When Y2Co3Al9 (space group Cmcm) is calculated with r2SCAN, the Y RMS displacement per axis at 0 K is 0.037 Å, the Co RMS displacement per axis at 0 K is 0.039 Å and the Al RMS displacement per axis at 0 K is 0.050 Å.
When Ba<sub>3</sub>Si<sub>2</sub>P<sub>4</sub> (space group C2/c, #15) is calculated with r²SCAN+rVV10, the Ba RMS displacement per axis at 0 K is 0.042 Å, the Si RMS displacement per axis at 0 K is 0.050 Å and the P RMS displacement per axis at 0 K is 0.054 Å.
When CaTl<sub>2</sub>O<sub>2</sub> (space group R-3m, #166) is calculated with r²SCAN+rVV10, the Tl RMS displacement per axis at 0 K is 0.038 Å, the Ca RMS displacement per axis at 0 K is 0.046 Å and the O RMS displacement per axis at 0 K is 0.062 Å.
When corundum-type lutetium sulfide is calculated with r2SCAN, the Lu RMS displacement per axis at 0 K is 0.034 Å and the S RMS displacement per axis at 0 K is 0.051 Å.
When Ba<sub>2</sub>I<sub>3</sub>Br (space group C2/m, #12) is calculated with r²SCAN+rVV10, the Ba RMS displacement per axis at 0 K is 0.046 Å, the I RMS displacement per axis at 0 K is 0.050 Å and the Br RMS displacement per axis at 0 K is 0.053 Å.
When Zr<sub>2</sub>BaO<sub>5</sub> (space group C2/m, #12) is calculated with r2SCAN, the Ba RMS displacement per axis at 0 K is 0.042 Å, the Zr RMS displacement per axis at 0 K is 0.034 Å and the O RMS displacement per axis at 0 K is 0.061 Å.
We ran r2SCAN on Ba(PF6)F (space group P-1) and found that its Ba RMS displacement per axis at 0 K is 0.041 Å, its P RMS displacement per axis at 0 K is 0.047 Å and its F RMS displacement per axis at 0 K is 0.069 Å.
When Pb<sub>2</sub>BO<sub>3</sub>F (space group P6<sub>3</sub>/m, #176) is calculated with r2SCAN, the Pb RMS displacement per axis at 0 K is 0.036 Å, the B RMS displacement per axis at 0 K is 0.056 Å, the O RMS displacement per axis at 0 K is 0.064 Å and the F RMS displacement per axis at 0 K is 0.081 Å.